Computed values

r²SCAN gives Pd12Pt3Zn (#123) an occupation n_4d per Pd atom of 9.3, an E_F-referenced center of mass of the occupied Pd 4d partial DOS of -2.65 eV, an occupation n_5d per Pt atom of 9.0, an E_F-referenced center of mass of the occupied Pt 5d partial DOS of -2.94 eV, an occupation n_3d per Zn atom of 10 and an E_F-referenced center of mass of the occupied Zn 3d partial DOS of -6.93 eV.